Relaxed structures from a DFT study of interstitial O near the interface of SiO2 on the polar faces of 4H-SiC

They can include metastable forms and reference structures, such as a clean host or a free molecule. Learned potentials proposed many of the starting structures, and made any amorphous part.

A periodic cell (C91H8O64Si120), relaxed in r2SCAN:
283
Lattice="11.0972 0 0 -0.4268 11.089 0 -0.8096 0.6209 25.9901" pbc="T T T"
C 9.656 3.072 0.523
C 10.74 4.067 0.45
C 4.954 1.625 0.644
C 4.059 4.68 0.552
C 10.855 0.136 0.721
C 7.886 1.033 0.749
C 6.101 6.909 0.703
C 3.166 7.671 0.66
C 8.243 9.077 0.691
C 2.278 10.571 0.735
C 1.998 2.439 0.785
C 6.912 3.92 0.828
C 9.018 6.111 0.755
C 0.167 8.18 0.769
C 5.282 9.842 0.782
O 1.391 5.484 1.098
Si 3.715 2.912 1.258
Si 5.713 5.184 1.339
Si 2.953 5.966 1.33
Si 10.807 6.385 1.348
Si 7.795 7.384 1.33
Si 4.867 8.138 1.35
Si 1.852 8.819 1.342
Si 9.986 9.482 1.336
Si 7.002 10.349 1.287
Si 1.457 0.709 1.361
Si 9.61 1.41 1.389
Si 6.575 2.191 1.388
Si 8.617 4.367 1.361
Si 4.006 11.055 1.352
Si 0.987 3.804 1.484
C 1.486 0.698 3.242
C 3.666 2.927 3.188
C 8.754 4.373 3.238
C 5.751 5.154 3.235
C 2.857 5.898 3.229
C -0.214 6.563 3.227
C 7.881 7.351 3.219
C 4.898 8.114 3.236
C 1.905 8.825 3.228
C 10.015 9.543 3.224
C 7.041 10.343 3.196
C 4.036 11.057 3.237
C 9.624 1.44 3.256
C 6.601 2.176 3.263
C 0.699 3.664 3.285
Si 1.507 7.089 3.843
Si 9.602 7.816 3.846
Si 6.613 8.607 3.845
Si 6.176 0.453 3.868
Si 3.202 1.204 3.859
Si 0.236 1.929 3.882
Si 8.318 2.657 3.872
Si 5.344 3.421 3.875
Si 2.421 4.166 3.885
Si 10.462 4.865 3.869
Si 7.469 5.622 3.853
Si 4.514 6.396 3.902
Si 3.612 9.332 3.871
Si 0.626 10.052 3.864
Si 8.749 10.79 3.858
C 7.471 5.618 5.749
C 1.505 7.093 5.744
C 9.608 7.827 5.744
C 6.614 8.592 5.744
C 6.183 0.438 5.76
C 3.203 1.198 5.764
C 0.22 1.926 5.769
C 8.32 2.652 5.76
C 5.338 3.409 5.769
C 2.379 4.152 5.771
C 10.464 4.867 5.757
C 4.494 6.379 5.782
C 3.622 9.326 5.767
C 0.638 10.055 5.762
C 8.747 10.786 5.752
Si 1.497 0.694 6.395
Si 9.602 1.42 6.376
Si 6.61 2.159 6.384
Si 3.642 2.912 6.41
Si 0.659 3.651 6.381
Si 8.752 4.379 6.371
Si 5.763 5.137 6.388
Si 2.788 5.877 6.402
Si -0.201 6.597 6.365
Si 7.891 7.351 6.361
Si 4.911 8.102 6.396
Si 1.92 8.82 6.388
Si 10.028 9.554 6.381
Si 7.04 10.305 6.391
Si 4.052 11.048 6.398
C -0.196 6.6 8.246
C 7.885 7.353 8.24
C 1.496 0.692 8.289
C 9.599 1.411 8.254
C 6.605 2.146 8.268
C 3.636 2.905 8.303
C 0.664 3.647 8.261
C 8.752 4.375 8.252
C 5.753 5.132 8.266
C 2.779 5.867 8.296
C 4.909 8.092 8.285
C 1.924 8.817 8.281
C 10.029 9.555 8.273
C 7.038 10.303 8.287
C 4.053 11.042 8.295
Si 9.181 6.131 8.833
Si 7.898 0.938 8.921
Si 1.929 2.42 8.933
Si 10.059 3.125 8.856
Si 7.016 3.875 8.852
Si 4.055 4.63 8.934
Si 1.071 5.366 8.918
Si 6.187 6.854 8.902
Si 3.208 7.591 8.93
Si 0.214 8.32 8.902
Si 8.317 9.066 8.906
Si 5.331 9.809 8.934
Si 2.348 10.544 8.92
Si -0.645 11.285 8.908
Si 4.905 1.671 8.952
C 10.069 3.11 10.72
C 7.005 3.863 10.703
C 9.179 6.133 10.684
C 7.899 0.938 10.835
C 1.925 2.424 10.841
C 4.056 4.626 10.84
C 1.069 5.358 10.829
C 6.185 6.847 10.799
C 3.21 7.585 10.835
C 0.21 8.311 10.795
C 8.314 9.061 10.803
C 5.329 9.803 10.838
C 2.343 10.54 10.81
C -0.65 11.289 10.804
C 4.9 1.666 10.881
Si 8.752 4.369 11.119
Si 1.489 0.69 11.422
Si 5.791 5.108 11.407
Si -0.24 6.576 11.408
Si 7.901 7.315 11.401
Si 1.912 8.815 11.43
Si 10.03 9.558 11.406
Si 9.606 1.44 11.465
Si 6.626 2.177 11.466
Si 3.619 2.915 11.515
Si 0.621 3.636 11.469
Si 2.781 5.86 11.471
Si 4.92 8.077 11.479
Si 7.04 10.295 11.453
Si 4.037 11.013 11.491
C 8.757 4.35 12.843
C 1.492 0.688 13.281
C 5.833 5.09 13.288
C -0.268 6.545 13.31
C 7.918 7.282 13.299
C 1.892 8.808 13.304
C 10.031 9.57 13.277
C 7.038 10.29 13.343
C 9.601 1.463 13.448
C 6.637 2.185 13.401
C 0.581 3.636 13.426
C 2.799 5.869 13.38
C 4.935 8.065 13.424
C 4.031 10.99 13.412
C 3.599 2.928 13.481
Si 7.654 5.45 13.818
Si 8.373 2.89 13.902
Si 10.213 4.805 13.87
Si 4.571 6.307 13.944
Si 1.435 7.085 13.912
Si 9.613 7.826 13.861
Si 0.632 10.054 13.9
Si 8.745 10.787 13.949
Si 6.181 0.434 13.975
Si 3.176 1.154 13.985
Si 0.242 1.883 14.012
Si 5.365 3.42 13.98
Si 6.679 8.536 13.981
Si 3.569 9.225 14.047
Si 2.263 4.203 14.06
C 8.737 4.42 15.169
H 1.269 7.161 15.358
O 9.56 7.955 15.493
O 0.679 10.213 15.548
O 6.046 0.419 15.589
O 2.966 1.024 15.62
O 5.527 3.625 15.614
O 4.808 6.165 15.575
O 7.008 8.569 15.615
O 8.751 10.525 15.584
O 0.445 1.663 15.675
O 2.008 4.473 15.68
O 3.331 8.945 15.664
Si 1.538 0.54 16.248
Si 8.507 9.012 16.15
H 8.717 4.462 16.255
Si 5.201 4.913 16.542
Si 6.228 0.723 17.149
H 10.412 1.739 17.094
Si 2.413 5.123 17.117
O 2.448 6.738 17.102
Si 3.084 8.234 17.118
O 7.453 1.763 17.293
O 3.896 4.564 17.43
O 6.292 5.27 17.675
O 8.779 8.942 17.718
O 4.896 1.42 17.772
O 4.552 8.155 17.778
O 10.02 1.497 17.945
O 6.103 10.378 17.857
O 1.208 11.476 17.852
O 2.091 9.083 18.077
Si 8.606 2.113 18.372
O 1.522 4.575 18.351
O 8.72 3.733 18.52
Si 5.595 9.038 18.622
O 8.964 6.438 18.677
Si 8.405 7.944 18.932
O 6.792 8.032 19.031
Si 1.47 10.291 18.961
Si 4.58 2.187 19.17
O 3.024 2.6 19.302
Si 5.904 5.01 19.27
O 5.53 3.448 19.422
Si 8.718 5.04 19.478
O 8.148 1.38 19.743
Si 1.901 3.689 19.671
O 0.079 9.956 19.709
H 4.845 5.891 19.753
O 4.86 9.525 19.96
O 7.252 5.213 20.146
O 0.549 2.95 20.172
O 2.509 10.641 20.174
O 4.974 1.129 20.319
O 9.06 8.509 20.283
O 9.822 4.819 20.631
Si 4.061 10.721 20.668
O 2.413 4.636 20.916
Si 10.082 9.618 20.855
Si 8.652 1.103 21.248
Si -0.509 3.533 21.265
O 9.219 10.911 21.311
O 9.528 2.403 21.672
O 0.956 6.622 21.832
O 7.324 0.9 22.171
Si 1.604 5.184 22.222
O -0.301 8.944 22.151
O 4.52 10.582 22.216
O 0.39 4.116 22.498
Si 0.066 7.531 22.834
Si 5.585 11.516 23.025
O 9.795 6.698 23.189
O 2.468 5.452 23.568
O 5.125 1.593 23.666
O 8.24 4.376 23.855
O 1.008 7.774 24.155
O 9.39 1.984 24.252
O 4.125 3.724 24.294
Si 9.147 5.705 24.29
O 5.029 6.033 24.309
O 3.827 8.187 24.276
O 6.572 8.319 24.261
O 2.166 10.048 24.287
O 8.689 10.351 24.331
O 6.13 10.73 24.316
O -0.068 11.444 24.271
O 2.639 1.565 24.375
Si 3.656 5.195 24.645
Si 4.092 2.201 24.736
Si 5.241 7.557 24.823
Si 2.322 8.518 24.782
Si 7.262 9.712 24.831
Si 9.541 11.677 24.846
Si 8.338 3.071 24.867
Si 1.425 11.342 24.876
O -0.707 5.053 25.114
O 7.052 2.103 25.306
O 8.259 6.647 25.28
H 1.06 3.145 25.688
H 6.138 4.534 25.725
H -0.647 8.833 25.662
H 4.444 10.457 25.678

A periodic cell (C91H8O64Si120), relaxed in r2SCAN:
283
Lattice="11.0972 0 0 -0.4268 11.089 0 -0.8096 0.6209 25.9901" pbc="T T T"
C 1.955 2.337 0.386
C 4.058 4.655 0.487
C 4.935 1.638 0.617
C 9.917 3.073 0.582
C 3.163 7.636 0.633
C 10.842 0.147 0.73
C 7.94 1.05 0.731
Si 0.606 3.567 0.716
C 0.978 5.367 0.709
C 6.147 6.875 0.693
C 8.267 9.048 0.694
C 2.309 10.57 0.731
C 7.011 3.904 0.776
C 9.169 6.077 0.786
C 0.17 8.316 0.794
C 5.295 9.826 0.772
Si 3.597 2.906 1.157
Si 2.762 5.867 1.157
Si 1.457 0.722 1.317
Si 6.582 2.185 1.346
Si 8.73 4.328 1.347
Si 5.726 5.144 1.292
Si 7.844 7.339 1.335
Si 4.87 8.1 1.327
Si 1.886 8.838 1.337
Si 7.022 10.337 1.269
Si 4.022 11.055 1.344
Si 9.642 1.422 1.443
Si -0.247 6.607 1.409
Si 9.976 9.536 1.365
O 0.731 3.059 2.27
C 3.583 2.911 3.126
C 2.742 5.852 3.121
C 1.465 0.688 3.24
C 6.584 2.165 3.231
C 8.736 4.364 3.232
C 5.717 5.124 3.19
C 7.872 7.331 3.22
C 4.875 8.088 3.211
C 1.9 8.816 3.225
C 9.995 9.547 3.248
C 7.028 10.328 3.186
C 4.026 11.052 3.229
C 9.609 1.428 3.302
C -0.231 6.589 3.269
C 0.628 3.625 3.554
Si 3.167 1.192 3.846
Si 5.289 3.393 3.823
Si 7.434 5.603 3.838
Si 4.443 6.359 3.819
Si 1.489 7.083 3.845
Si 6.589 8.585 3.831
Si 6.161 0.442 3.854
Si 8.297 2.647 3.883
Si 2.375 4.155 3.902
Si 10.412 4.882 3.921
Si 9.577 7.828 3.875
Si 3.601 9.323 3.858
Si 0.622 10.046 3.866
Si 8.723 10.783 3.881
Si 0.201 1.872 4.011
C 5.306 3.387 5.735
C 7.441 5.601 5.737
C 4.451 6.355 5.728
C 1.491 7.078 5.748
C 6.589 8.573 5.733
C 6.164 0.426 5.75
C 3.176 1.185 5.762
C 8.299 2.64 5.77
C 2.364 4.142 5.794
C 10.437 4.864 5.795
C 9.584 7.817 5.762
C 3.605 9.314 5.757
C 0.622 10.035 5.77
C 8.718 10.767 5.771
C 0.187 1.865 5.869
Si 1.482 0.662 6.432
Si 9.567 1.394 6.415
Si 6.583 2.147 6.375
Si 3.619 2.897 6.41
Si 0.638 3.625 6.403
Si 8.723 4.369 6.384
Si 5.726 5.118 6.356
Si 2.766 5.861 6.407
Si -0.218 6.591 6.383
Si 7.864 7.335 6.359
Si 4.883 8.078 6.371
Si 1.905 8.805 6.389
Si 10.008 9.543 6.394
Si 7.012 10.287 6.392
Si 4.032 11.037 6.391
C 5.725 5.119 8.245
C 7.862 7.34 8.239
C 1.484 0.672 8.318
C 9.566 1.397 8.283
C 6.579 2.135 8.264
C 3.616 2.89 8.305
C 0.642 3.637 8.28
C 8.727 4.365 8.261
C 2.76 5.857 8.3
C -0.213 6.594 8.259
C 4.886 8.073 8.27
C 1.907 8.806 8.285
C 10.01 9.546 8.284
C 7.013 10.288 8.289
C 4.034 11.029 8.293
Si 6.99 3.866 8.848
Si 9.161 6.123 8.838
Si 7.868 0.925 8.931
Si 1.91 2.407 8.943
Si 10.035 3.114 8.868
Si 4.034 4.618 8.93
Si 1.052 5.357 8.927
Si 6.164 6.839 8.893
Si 3.189 7.579 8.931
Si 0.198 8.313 8.912
Si 8.296 9.055 8.908
Si 5.309 9.792 8.928
Si 2.334 10.528 8.932
Si -0.666 11.274 8.924
Si 4.884 1.658 8.952
C 10.05 3.103 10.73
C 6.983 3.856 10.701
C 9.161 6.128 10.688
C 7.875 0.929 10.842
C 1.907 2.417 10.849
C 4.038 4.618 10.839
C 1.051 5.352 10.837
C 6.166 6.837 10.794
C 3.194 7.578 10.837
C 0.194 8.305 10.805
C 8.296 9.053 10.807
C 5.31 9.791 10.835
C 2.329 10.53 10.82
C -0.669 11.282 10.816
C 4.881 1.656 10.882
Si 8.73 4.363 11.121
Si 1.473 0.682 11.428
Si 5.771 5.101 11.406
Si -0.258 6.571 11.414
Si 7.881 7.307 11.403
Si 1.897 8.807 11.438
Si 10.013 9.551 11.414
Si 9.585 1.433 11.47
Si 6.605 2.171 11.469
Si 3.602 2.908 11.516
Si 0.603 3.63 11.475
Si 2.765 5.853 11.472
Si 4.903 8.068 11.477
Si 7.02 10.286 11.455
Si 4.023 11.004 11.494
C 8.738 4.346 12.846
C 1.478 0.683 13.286
C 5.816 5.087 13.288
C -0.285 6.542 13.318
C 7.901 7.279 13.303
C 1.878 8.802 13.313
C 10.016 9.565 13.285
C 7.022 10.285 13.345
C 6.62 2.183 13.403
C 0.565 3.633 13.43
C 2.784 5.866 13.379
C 4.921 8.061 13.422
C 4.02 10.986 13.415
C 9.585 1.46 13.452
C 3.584 2.926 13.48
Si 7.636 5.446 13.82
Si 8.355 2.887 13.905
Si 10.195 4.801 13.873
Si 4.555 6.305 13.943
Si 1.42 7.079 13.918
Si 9.596 7.822 13.87
Si 0.618 10.051 13.907
Si 6.169 0.432 13.979
Si 3.165 1.152 13.981
Si 0.227 1.881 14.013
Si 5.349 3.418 13.982
Si 6.663 8.534 13.984
Si 3.558 9.222 14.048
Si 8.729 10.785 13.951
Si 2.249 4.201 14.06
C 8.719 4.416 15.171
H 1.259 7.152 15.365
O 9.539 7.955 15.502
O 6.051 0.425 15.595
O 2.963 1.03 15.615
O 5.513 3.628 15.615
O 4.795 6.169 15.574
O 6.99 8.571 15.62
O 0.672 10.217 15.555
O 8.734 10.529 15.585
O 0.437 1.667 15.675
O 2.003 4.481 15.679
O 3.333 8.947 15.667
Si 1.537 0.549 16.242
Si 8.488 9.017 16.154
H 8.698 4.458 16.257
Si 5.192 4.919 16.541
H 10.416 1.76 17.091
Si 2.407 5.135 17.114
O 2.448 6.751 17.113
Si 3.093 8.244 17.124
Si 6.23 0.741 17.153
O 7.456 1.782 17.301
O 3.888 4.575 17.434
O 6.285 5.284 17.67
O 8.761 8.968 17.722
O 4.897 1.446 17.763
O 4.56 8.169 17.788
O 1.228 11.504 17.844
O 10.025 1.529 17.947
O 6.097 10.401 17.875
O 2.113 9.108 18.081
O 1.506 4.578 18.337
Si 8.612 2.144 18.373
O 8.725 3.766 18.519
Si 5.59 9.061 18.641
O 8.956 6.478 18.69
Si 8.402 7.983 18.949
Si 1.489 10.323 18.951
O 6.79 8.065 19.065
Si 4.574 2.209 19.16
O 3.011 2.599 19.286
Si 5.898 5.035 19.267
O 5.51 3.477 19.425
Si 8.714 5.074 19.477
Si 1.897 3.696 19.654
H 4.846 5.926 19.747
O 0.079 9.993 19.658
O 8.162 1.422 19.753
O 4.848 9.548 19.976
O 7.247 5.229 20.144
O 0.545 2.982 20.191
O 2.507 10.673 20.183
O 4.979 1.157 20.31
O 9.068 8.564 20.291
O 9.827 4.87 20.625
Si 4.061 10.757 20.678
Si -0.99 9.677 20.827
O 2.441 4.649 20.88
Si 8.68 1.149 21.253
Si -0.507 3.594 21.274
O 9.271 10.976 21.304
O 9.522 2.471 21.685
O 1.045 6.692 21.751
O -0.22 9.021 22.099
O 7.366 0.908 22.185
Si 1.651 5.242 22.171
O 4.528 10.642 22.227
O 0.409 4.208 22.489
Si 0.184 7.617 22.763
Si 5.633 11.521 23.042
O 9.939 6.78 23.175
O 2.526 5.514 23.504
O 5.249 1.616 23.744
O 8.722 4.441 23.959
O 1.099 7.827 24.093
O 9.613 2 24.241
O 4.082 3.699 24.215
O 2.707 1.493 24.284
O 5.085 5.99 24.3
O 3.905 8.161 24.269
O 6.661 8.255 24.279
O 2.294 10.05 24.288
O 8.714 10.353 24.326
O 6.157 10.667 24.299
O -0.014 11.328 24.3
Si 9.495 5.828 24.387
Si 3.68 5.182 24.597
Si 4.109 2.19 24.712
Si 5.305 7.516 24.817
Si 2.405 8.521 24.772
Si 7.306 9.68 24.833
Si 8.618 3.095 24.922
Si 1.492 11.304 24.872
Si 9.603 11.643 24.857
O -0.176 5.468 25.231
O 7.302 2.115 25.287
H 1.344 2.74 25.327
O 8.542 6.742 25.323
H 6.219 4.509 25.671
H -0.657 8.894 25.688
H 4.455 10.451 25.668

A periodic cell (C91H8O64Si120), relaxed in r2SCAN:
283
Lattice="11.0972 0 0 -0.4268 11.089 0 -0.8096 0.6209 25.9901" pbc="T T T"
C 4.117 4.628 0.317
C 0.932 5.287 0.403
C 3.188 7.669 0.492
C 4.937 1.667 0.625
Si 2.73 5.848 0.628
C 6.166 6.884 0.641
C 10.857 0.136 0.744
C 7.956 1.058 0.729
C 1.895 2.402 0.735
C 8.287 9.044 0.684
C 2.326 10.572 0.723
C 10.012 3.077 0.75
C 7.034 3.912 0.766
C 9.188 6.081 0.783
C 0.192 8.309 0.767
C 5.305 9.833 0.765
Si 3.625 2.943 1.195
Si 5.729 5.159 1.239
Si 6.596 2.199 1.343
Si 0.631 3.63 1.322
Si -0.181 6.576 1.343
Si 7.861 7.336 1.325
Si 4.876 8.089 1.286
Si 1.905 8.816 1.3
Si 7.037 10.338 1.254
Si 4.037 11.066 1.339
Si 1.469 0.681 1.358
Si 8.744 4.337 1.373
Si 9.995 9.518 1.357
Si 9.638 1.392 1.471
O 2.428 5.589 2.184
C 1.476 0.689 3.242
C 6.593 2.175 3.23
C 3.617 2.943 3.155
C 0.636 3.644 3.24
C 8.743 4.376 3.249
C 5.717 5.136 3.165
C -0.19 6.579 3.239
C 7.879 7.334 3.211
C 4.878 8.082 3.19
C 1.915 8.807 3.211
C 10.009 9.537 3.241
C 7.039 10.33 3.176
C 4.037 11.056 3.224
C 9.605 1.409 3.31
C 2.751 5.862 3.525
Si 6.174 0.448 3.849
Si 3.192 1.204 3.842
Si 5.306 3.412 3.838
Si 7.44 5.609 3.833
Si 6.596 8.589 3.816
Si 0.213 1.923 3.898
Si 8.302 2.652 3.879
Si 10.459 4.864 3.879
Si 4.498 6.374 3.895
Si 9.595 7.81 3.855
Si 3.61 9.32 3.852
Si 0.629 10.045 3.861
Si 8.733 10.768 3.881
Si 2.333 4.097 3.958
Si 1.463 7.128 3.964
C 6.171 0.432 5.747
C 5.308 3.399 5.748
C 7.44 5.607 5.734
C 6.588 8.579 5.725
C 3.189 1.185 5.755
C 0.199 1.913 5.784
C 8.298 2.646 5.763
C 2.334 4.099 5.832
C 10.45 4.866 5.77
C 4.467 6.362 5.78
C 1.47 7.111 5.827
C 9.585 7.817 5.752
C 3.607 9.313 5.758
C 0.625 10.047 5.764
C 8.726 10.768 5.767
Si 1.482 0.686 6.397
Si 9.579 1.408 6.381
Si 6.587 2.153 6.376
Si 3.62 2.89 6.424
Si 0.626 3.631 6.416
Si 8.729 4.375 6.369
Si 5.737 5.122 6.382
Si 2.756 5.854 6.418
Si -0.232 6.594 6.4
Si 7.864 7.34 6.353
Si 4.889 8.088 6.39
Si 1.906 8.828 6.418
Si 10.012 9.544 6.388
Si 7.017 10.292 6.388
Si 4.039 11.038 6.388
C 7.861 7.345 8.236
C 1.479 0.686 8.293
C 9.577 1.404 8.258
C 6.583 2.139 8.264
C 3.621 2.891 8.315
C 0.632 3.638 8.287
C 8.728 4.37 8.253
C 5.73 5.122 8.262
C 2.758 5.856 8.309
C -0.223 6.593 8.271
C 4.888 8.083 8.282
C 1.908 8.821 8.302
C 10.012 9.548 8.278
C 7.015 10.292 8.285
C 4.036 11.035 8.291
Si 9.155 6.125 8.843
Si 7.875 0.929 8.919
Si 1.908 2.413 8.941
Si 10.031 3.117 8.868
Si 6.994 3.868 8.851
Si 4.036 4.62 8.939
Si 1.046 5.359 8.932
Si 6.165 6.845 8.9
Si 3.189 7.584 8.936
Si 0.195 8.316 8.914
Si 8.297 9.058 8.905
Si 5.311 9.8 8.932
Si 2.333 10.543 8.93
Si -0.664 11.279 8.911
Si 4.889 1.661 8.956
C 10.044 3.105 10.729
C 6.984 3.858 10.704
C 9.156 6.13 10.692
C 7.878 0.933 10.834
C 1.906 2.421 10.846
C 4.038 4.621 10.844
C 1.048 5.355 10.839
C 6.165 6.842 10.799
C 3.192 7.582 10.839
C 0.191 8.309 10.805
C 8.295 9.056 10.804
C 5.31 9.797 10.837
C 2.327 10.54 10.817
C -0.669 11.286 10.807
C 4.883 1.66 10.883
Si 8.728 4.365 11.125
Si 1.47 0.688 11.426
Si 5.771 5.104 11.408
Si -0.262 6.574 11.415
Si 7.879 7.311 11.406
Si 1.894 8.814 11.434
Si 10.011 9.556 11.411
Si 9.585 1.435 11.468
Si 6.607 2.173 11.468
Si 3.601 2.911 11.515
Si 0.6 3.632 11.473
Si 2.763 5.857 11.473
Si 4.901 8.073 11.479
Si 7.021 10.29 11.453
Si 4.021 11.009 11.494
C 8.736 4.349 12.849
C 1.474 0.687 13.283
C 5.814 5.09 13.29
C -0.288 6.545 13.318
C 7.899 7.282 13.303
C 1.875 8.807 13.309
C 10.014 9.57 13.282
C 7.02 10.289 13.343
C 9.582 1.462 13.449
C 6.619 2.185 13.403
C 0.562 3.635 13.426
C 2.781 5.87 13.378
C 4.918 8.064 13.423
C 4.017 10.989 13.413
C 3.582 2.929 13.476
Si 7.635 5.449 13.823
Si 8.354 2.889 13.906
Si 10.194 4.804 13.874
Si 4.552 6.308 13.943
Si 1.418 7.084 13.915
Si 9.594 7.827 13.868
Si 0.615 10.055 13.904
Si 8.727 10.788 13.95
Si 6.166 0.434 13.977
Si 3.162 1.156 13.977
Si 0.224 1.884 14.012
Si 5.346 3.421 13.981
Si 6.66 8.537 13.982
Si 3.554 9.226 14.046
Si 2.246 4.203 14.053
C 8.718 4.419 15.174
H 1.256 7.159 15.361
O 9.537 7.96 15.499
O 6.042 0.425 15.591
O 2.96 1.037 15.61
O 5.503 3.628 15.615
O 4.786 6.169 15.574
O 6.986 8.574 15.617
O 0.67 10.222 15.552
O 8.731 10.531 15.584
O 0.432 1.671 15.674
O 1.995 4.482 15.669
O 3.322 8.947 15.663
Si 1.535 0.554 16.239
Si 8.484 9.019 16.152
H 8.699 4.46 16.259
Si 5.179 4.918 16.542
H 10.4 1.743 17.1
Si 2.391 5.132 17.106
O 2.431 6.749 17.11
Si 3.08 8.241 17.118
Si 6.222 0.735 17.151
O 7.443 1.78 17.299
O 3.872 4.575 17.431
O 6.271 5.279 17.672
O 8.753 8.961 17.719
O 4.887 1.431 17.767
O 4.551 8.159 17.773
O 1.231 11.509 17.839
O 6.096 10.391 17.862
O 10.006 1.513 17.953
O 2.103 9.107 18.076
O 1.478 4.563 18.313
Si 8.596 2.143 18.373
O 8.718 3.764 18.507
Si 5.581 9.052 18.625
O 8.946 6.469 18.691
Si 8.39 7.975 18.943
Si 1.477 10.323 18.945
O 6.778 8.054 19.054
Si 4.553 2.201 19.158
O 2.989 2.588 19.267
Si 5.882 5.027 19.268
O 5.487 3.47 19.422
Si 8.702 5.064 19.476
Si 1.869 3.682 19.631
O 0.051 10.01 19.626
O 8.134 1.441 19.759
H 4.834 5.92 19.751
O 4.829 9.544 19.95
O 7.233 5.216 20.142
O 0.52 2.963 20.173
O 2.489 10.658 20.187
O 4.949 1.154 20.318
O 9.054 8.562 20.281
O 9.808 4.85 20.628
Si 4.049 10.744 20.671
O 2.414 4.646 20.843
Si 10.088 9.687 20.801
Si 8.652 1.151 21.257
Si -0.519 3.574 21.271
O 9.236 10.973 21.285
O 9.511 2.456 21.704
O 1.006 6.668 21.751
Si 1.637 5.225 22.148
O -0.211 9.042 22.055
O 7.339 0.915 22.193
O 4.543 10.606 22.209
O 0.408 4.183 22.474
Si 0.154 7.633 22.733
O 9.859 6.857 23.121
Si 5.622 11.488 23.052
O 2.572 5.473 23.447
O 5.183 1.493 23.819
O 8.639 4.467 24.023
O 1.145 7.91 24.008
O 4.258 3.686 24.104
O 5.136 6.04 24.191
O 3.955 8.232 24.181
O 6.701 8.28 24.228
O 2.357 10.185 24.213
O 9.72 2.073 24.299
Si 9.425 5.883 24.338
O 8.729 10.403 24.318
O 6.181 10.667 24.311
O -0.005 11.32 24.301
O 2.612 1.661 24.365
Si 3.788 5.151 24.478
Si 4.098 2.226 24.723
Si 5.336 7.552 24.749
Si 2.457 8.64 24.654
Si 7.342 9.688 24.821
Si 1.497 11.376 24.865
Si 9.627 11.675 24.869
Si 8.737 3.157 25.015
O -0.268 5.519 25.065
O 7.398 2.168 25.318
O 8.494 6.787 25.316
H 1.002 3.031 25.63
H 6.263 4.507 25.661
H -0.637 8.908 25.66
H 4.469 10.473 25.662
